DFT results

Compound & Case & Functional & Remark & Quadrupole coupling C_Q of ¹⁷O [MHz] & Field-gradient asymmetry η \\
\hline
a-InGaZnO$_4$ (cooling rate 3 K/ps) & O atom (bonded to 1 In, 2 Ga and 1 Zn; 2.79 Å from the defect) at an O vacancy with one H 4.4 Å away (charge +1; as H on metal; the missing O was bonded to 2 Ga and 1 Zn; the metals nearest to the vacant site are Ga at 1.8 Å, Ga at 2.0 Å, Zn at 2.7 Å, Zn at 2.9 Å and Zn at 3.2 Å) & r2SCAN & such values missed their lab check; a learned potential made the glass & 2.24 & 0.52 \\
a-In–Ga–Zn–O with cation ratio In:Ga:Zn = 2:1:1 & O atom (bonded to 1 In, 1 Ga and 2 Zn; 3.03 Å from the defect) at an O vacancy holding one H (charge -1; as H on metal; the missing O was bonded to 3 In and 1 Zn; nearest metals In at 1.8 Å, In at 2.1 Å, Zn at 2.2 Å, In at 2.3 Å and Ga at 3.2 Å) & r2SCAN & such values missed their lab check; a learned potential made the glass; it may ionize in a larger cell; metals trap two of the electrons, and in HSE06 such forms are almost never as stable as charge +1 & 4.45 & 0.47 \\